Calculated properties

Within r2SCAN, S on O's site in monoclinic HfO2 (space group P21/c) (remark: the host may rearrange around S_O(+6); S_O(+6) may not be converged) is found to have a metastable transition level above valence band (+6/+5) of 0.73 eV.